{"formula": "WO3", "sg": "Pbcn", "case": "+0.5% uniaxial strain along [100]", "xc": "CHGNet 0.3.0 (machine-learned potential)", "lowest Γ-point phonon frequency excluding acoustic modes (imaginary reported as negative) [cm^-1]": 23.10}
{"formula": "InGa₂AsSb₂", "sg": "P3m1, trigonal", "case": "-4.5% biaxial (10-10) strain at constant perpendicular cell length", "xc": "DFT-PBEsol", "lowest Γ-point phonon frequency excluding acoustic modes (imaginary reported as negative) [cm^-1]": 21.17}
{"formula": "SrPtGe₃", "sg": "I4mm, tetragonal", "xc": "DFT-PBEsol", "lowest Γ-point phonon frequency excluding acoustic modes (imaginary reported as negative) [cm^-1]": 89.84}
{"formula": "CaCd₃O₄", "sg": "Pm-3m, cubic", "xc": "DFT-PBEsol", "lowest Γ-point phonon frequency excluding acoustic modes (imaginary reported as negative) [cm^-1]": 96.83}
{"formula": "AgNb3O8", "sg": "C2/c", "xc": "DFT (r2SCAN)", "lowest Γ-point phonon frequency excluding acoustic modes (imaginary reported as negative) [cm^-1]": 59.28}
{"formula": "Ca₂AuAs", "sg": "Fm-3m, cubic", "xc": "hybrid DFT (HSE06)", "lowest Γ-point phonon frequency excluding acoustic modes (imaginary reported as negative) [cm^-1]": 63.14}
{"formula": "Sr₃Ag₂Mg₂P₄", "sg": "P-3m1, trigonal", "xc": "DFT-PBEsol", "lowest Γ-point phonon frequency excluding acoustic modes (imaginary reported as negative) [cm^-1]": 57.04}
{"formula": "PbZnO₂", "sg": "Pnma, orthorhombic", "case": "under 8 GPa", "xc": "hybrid DFT (HSE06)", "lowest Γ-point phonon frequency excluding acoustic modes (imaginary reported as negative) [cm^-1]": 32.98}
{"formula": "SrInB₂O₆", "sg": "R-3, rhombohedral", "xc": "DFT-PBEsol", "lowest Γ-point phonon frequency excluding acoustic modes (imaginary reported as negative) [cm^-1]": 110.7}
{"formula": "Cd₄Zn₂Se₂Te₃S", "sg": "P1, triclinic", "case": "(100) plane strained biaxially by -1%", "xc": "MACE-MPA-0 (machine-learned potential)", "lowest Γ-point phonon frequency excluding acoustic modes (imaginary reported as negative) [cm^-1]": 36.63}
{"formula": "stannite-type Cu₂HgSnTe₄", "case": "[110]–[001] shear strain: +2.25%", "xc": "DFT (r2SCAN)", "lowest Γ-point phonon frequency excluding acoustic modes (imaginary reported as negative) [cm^-1]": 36.18}
{"formula": "LaFeIrSi₂", "sg": "I-4m2, tetragonal", "xc": "DFT-PBEsol", "lowest Γ-point phonon frequency excluding acoustic modes (imaginary reported as negative) [cm^-1]": 128.4}
{"formula": "GaAl₂N₃", "sg": "I-4m2, tetragonal", "case": "uniaxial strain ε = +0.8% along [100]", "xc": "DFT-PBEsol", "lowest Γ-point phonon frequency excluding acoustic modes (imaginary reported as negative) [cm^-1]": 211.6, "direction-averaged lattice contribution to the thermal conductivity at 300 K [W/m·K]": 114.8, "lattice contribution to the thermal conductivity normal to the c axis at 300 K [W/m·K]": 135.6, "isotopically pure lattice thermal conductivity κ_pure at 300 K, averaged over x, y and z [W/m·K]": 120.0}
{"formula": "WVC2", "sg": "P31m", "xc": "DFT-PBEsol", "lowest Γ-point phonon frequency excluding acoustic modes (imaginary reported as negative) [cm^-1]": 112.5, "ρ_ab (phonon-limited, 300 K) [uOhm cm]": 35.32, "ρ_ph(300 K) along c [uOhm cm]": 72.57, "dimensionless electron–phonon coupling λ_el-ph": 0.571, "electron mean free path at 300 K [nm]": 3.772}
{"formula": "ordered Hg₀.₈Zn₀.₂S", "sg": "R3m, rhombohedral", "xc": "PET-MAD-S 1.6 (machine-learned potential)", "lowest Γ-point phonon frequency excluding acoustic modes (imaginary reported as negative) [cm^-1]": 19.38, "direction-averaged lattice contribution to the thermal conductivity at 300 K [W/m·K]": 0.660, "lattice contribution to the thermal conductivity normal to the c axis at 300 K [W/m·K]": 0.707, "c-axis lattice thermal conductivity at 300 K [W/m·K]": 0.566, "isotopically pure lattice thermal conductivity κ_pure at 300 K, averaged over x, y and z [W/m·K]": 0.662}
{"formula": "Sr2Cd4AlInSi2", "sg": "C2", "case": "at 1.5 GPa", "xc": "DFT-PBEsol", "lowest Γ-point phonon frequency excluding acoustic modes (imaginary reported as negative) [cm^-1]": 49.93}
{"formula": "MgSnAs₂", "sg": "Pna2₁, orthorhombic", "xc": "DFT-PBEsol", "lowest Γ-point phonon frequency excluding acoustic modes (imaginary reported as negative) [cm^-1]": 41.80}
{"formula": "ordered Ge₀.₅Si₀.₅C", "sg": "P-4m2, tetragonal", "case": "(001) plane strained biaxially by +2.4%", "xc": "DFT (r2SCAN)", "lowest Γ-point phonon frequency excluding acoustic modes (imaginary reported as negative) [cm^-1]": 290.1, "direction-averaged lattice contribution to the thermal conductivity at 300 K [W/m·K]": 194.5, "lattice contribution to the thermal conductivity normal to the c axis at 300 K [W/m·K]": 213.4, "c-axis lattice thermal conductivity at 300 K [W/m·K]": 156.7, "isotopically pure lattice thermal conductivity κ_pure at 300 K, averaged over x, y and z [W/m·K]": 276.4}
{"formula": "LaPd₂Ga", "sg": "R-3m, rhombohedral", "xc": "DFT-PBEsol", "lowest Γ-point phonon frequency excluding acoustic modes (imaginary reported as negative) [cm^-1]": 89.53, "ρ_ab (phonon-limited, 300 K) [uOhm cm]": 14.12, "ρ_ph(300 K) along c [uOhm cm]": 41.63, "dimensionless electron–phonon coupling λ_el-ph": 0.427, "electron mean free path at 300 K [nm]": 6.924}
{"formula": "K₂LiP", "sg": "R3m, rhombohedral", "xc": "hybrid DFT (HSE06)", "remark": "doubtful: it relaxed to a cell whose proportions differ from the given one's by over 8%", "lowest Γ-point phonon frequency excluding acoustic modes (imaginary reported as negative) [cm^-1]": 108.5}
{"formula": "Rb₄AgH₅", "sg": "R-3m, rhombohedral", "case": "using the Rb₄KH₅ cell parameters", "xc": "DFT (r2SCAN)", "lowest Γ-point phonon frequency excluding acoustic modes (imaginary reported as negative) [cm^-1]": -498.3, "mean clamped-ion dielectric constant": 3.625, "direction-averaged n(0)": 1.904}
{"formula": "AgMn₂GaSe₄", "sg": "I-42m, tetragonal", "case": "using the AgCd₂GaSe₄ cell parameters", "xc": "DFT (r2SCAN)", "lowest Γ-point phonon frequency excluding acoustic modes (imaginary reported as negative) [cm^-1]": 46.72}
{"formula": "A15 V3Si", "sg": "Pm-3n", "case": "-0.8% uniaxial strain along [111]", "xc": "DFT (r2SCAN)", "lowest Γ-point phonon frequency excluding acoustic modes (imaginary reported as negative) [cm^-1]": 100.7}
{"formula": "BiGaO2S", "sg": "P4mm", "xc": "DFT (r2SCAN)", "lowest Γ-point phonon frequency excluding acoustic modes (imaginary reported as negative) [cm^-1]": 106.4, "mean clamped-ion dielectric constant": 6.427, "direction-averaged n(0)": 2.535, "n_e − n_o": -0.255}
{"formula": "Ag2Au", "sg": "I4/mmm", "case": "+3% biaxial strain in the (001) plane, other dimensions held", "xc": "DFT (r2SCAN)", "lowest Γ-point phonon frequency excluding acoustic modes (imaginary reported as negative) [cm^-1]": 70.15}
{"formula": "SnGe3Si6", "sg": "R3m", "case": "+2.4% biaxial strain in the (0001) plane, other dimensions held", "xc": "DFT (r2SCAN)", "lowest Γ-point phonon frequency excluding acoustic modes (imaginary reported as negative) [cm^-1]": 52.50}
{"formula": "Mo₂Cr₃Fe", "sg": "R-3m, rhombohedral", "case": "uniaxial strain ε = -1.5% along [11-20]", "xc": "hybrid DFT (HSE06)", "lowest Γ-point phonon frequency excluding acoustic modes (imaginary reported as negative) [cm^-1]": 89.36}
{"formula": "Ba2HFCl2", "sg": "P-4m2", "xc": "HSE12", "lowest Γ-point phonon frequency excluding acoustic modes (imaginary reported as negative) [cm^-1]": 80.66}
{"formula": "ScZrRuPt", "sg": "F-43m", "case": "+2% biaxial strain in the (001) plane, other dimensions held", "xc": "DFT (r2SCAN)", "lowest Γ-point phonon frequency excluding acoustic modes (imaginary reported as negative) [cm^-1]": 95.37}
{"formula": "NbPt3", "sg": "Pm-3m", "xc": "DFT (r2SCAN)", "lowest Γ-point phonon frequency excluding acoustic modes (imaginary reported as negative) [cm^-1]": 100.8}
{"formula": "B5P4Sb", "sg": "Imm2", "xc": "PET-OMAD-S (machine-learned potential)", "lowest Γ-point phonon frequency excluding acoustic modes (imaginary reported as negative) [cm^-1]": 129.3}
{"formula": "RuCoNiAl3", "sg": "P4mm", "case": "+2% biaxial strain in the (110) plane, other dimensions held", "xc": "DFT (r2SCAN)", "lowest Γ-point phonon frequency excluding acoustic modes (imaginary reported as negative) [cm^-1]": 129.3}